Crystal & System & Functional & Remark & Result \\
\hline
H transfer from adsorbed HCOOH to adsorbed acac, giving Hacac* + HCOO*, on Ir(100) & Hacac: acetylacetone (enol), acac: acetylacetonate & harmonic transition-state theory on RPBE//rev-vdW-DF2 & the barrier may be too low, as DFT didn't follow the whole path; a lower minimum lies just before the saddle & log10 of the site-normalized forward rate constant in s⁻¹ at unit coverages, 200 °C 6.5; log10 of the site-normalized forward rate constant in s⁻¹ at unit coverages, 300 °C 7.3; log10 of the site-normalized forward rate constant in s⁻¹ at unit coverages, 400 °C 7.8 \\
the reaction Rh(acac)(CO)2* → Rh(CO)2* + acac* on Rh(211) precovered with 11.2 B per nm² & 1.78 nm² cell, acac: acetylacetonate & harmonic transition-state theory on r2SCAN+rVV10//rev-vdW-DF2 & the same calculation in rev-vdW-DF2 missed its lab check on clean surfaces' barriers; the surface itself rearranges; no saddle, and the path may rise further; the slab's lower magnetic state isn't used; may be too fast, as any rise to the separated fragments isn't counted & log10(k$_{f}$/s⁻¹) at 200 °C 5.7; log10(k$_{f}$/s⁻¹) at 300 °C 7.0; log10(k$_{f}$/s⁻¹) at 400 °C 7.9 \\
the reaction Al(CH3)2Cl* → Al(CH3)2* + Cl* on Al/Rh-terminated RhAl(110) precovered with 5.9 Cl per nm² & 1.01 nm² cell & harmonic transition-state theory on r2SCAN+rVV10//rev-vdW-DF2 & the same calculation in rev-vdW-DF2 missed its lab check on clean surfaces' barriers; the layer rearranges into a higher form than its reference, and a lower one may exist; an adsorbed state may be short-lived; only an estimate, as no saddle converged; may be too fast, as any rise to the separated fragments isn't counted & log10(k$_{f}$/s⁻¹) at 200 °C 4.5; log10(k$_{f}$/s⁻¹) at 300 °C 6.1; log10(k$_{f}$/s⁻¹) at 400 °C 7.2 \\
reaction Ni(CH3CH(CH3)NCHCHNC(CH3)CH3)* → Ni* + CH3CH(CH3)NCHCHNC(CH3)CH3* on Ni/Si-terminated NiSi(010) (axes b < a < c) & - & harmonic transition-state theory on RPBE//rev-vdW-DF2 & may include a sideways shift of the top layer, which this method favours; only an estimate, as no saddle converged & log10(k$_{f}$/s⁻¹) at 200 °C 4.7; log10(k$_{f}$/s⁻¹) at 300 °C 6.2; log10(k$_{f}$/s⁻¹) at 400 °C 7.3 \\
reaction AlH3(N(CH3)3)* → AlH3* + N(CH3)3* on Al/Ni-terminated NiAl(110) precovered with 1.2 iPr-dad per nm² & 1.64 nm² cell, iPr-dad: 1,4-diisopropyl-1,4-diazabutadiene & harmonic transition-state theory on rev-vdW-DF2 & this method missed its lab check on clean surfaces' barriers; the barrier may be too high, as the path starts above the reactants' lowest state; may be too fast, as any rise to the separated fragments isn't counted & log10(k$_{f}$/s⁻¹) at 200 °C 5.0; log10(k$_{f}$/s⁻¹) at 300 °C 6.6; log10(k$_{f}$/s⁻¹) at 400 °C 7.7; common logarithm of the reaction probability per surface collision from the gas phase at 300 °C, layer blocking not included 0.0 \\
(CH3)2NNH2* dissociation to CH3N(CH2)NH2* + H* on Cl/Ru(0001) with 5.9 Cl atoms/nm² & simulation cell of 1.02 nm² in the surface plane & harmonic transition-state theory on r2SCAN+rVV10//rev-vdW-DF2 & the same calculation in rev-vdW-DF2 missed its lab check on clean surfaces' barriers; may be too fast, as any rise to the separated fragments isn't counted & log10(k$_{f}$/s⁻¹) at 200 °C 8.4; log10(k$_{f}$/s⁻¹) at 300 °C 9.0; log10(k$_{f}$/s⁻¹) at 400 °C 9.4 \\
reaction Co(Cp)* + H* → Co* + CpH* on Co/Si-terminated CoSi2(110) & - & harmonic transition-state theory on rev-vdW-DF2 & this method missed its lab check on barriers; the saddle is only one stage's, and another may be higher; DFT didn't follow the whole path & log10 of the site-normalized forward rate constant in s⁻¹ at unit coverages, 200 °C 4.6; log10 of the site-normalized forward rate constant in s⁻¹ at unit coverages, 300 °C 6.3; log10 of the site-normalized forward rate constant in s⁻¹ at unit coverages, 400 °C 7.5; log10 of the reverse reaction rate per site in s⁻¹ at unit coverages and 300 °C 2.0 \\
reaction Zr(MeCp)* + H* → Zr* + MeCpH* on Al-terminated D023-ZrAl3(110) & MeCpH: 1-methylcyclopentadiene & harmonic transition-state theory on r2SCAN+rVV10//rev-vdW-DF2 & the same calculation in rev-vdW-DF2 missed its lab check on barriers; the path's real top is probably higher; a lower minimum lies just before the saddle; only an estimate, as no saddle converged & log10 of the site-normalized forward rate constant in s⁻¹ at unit coverages, 200 °C -20.9; log10 of the site-normalized forward rate constant in s⁻¹ at unit coverages, 300 °C -15.0; log10 of the site-normalized forward rate constant in s⁻¹ at unit coverages, 400 °C -10.9 \\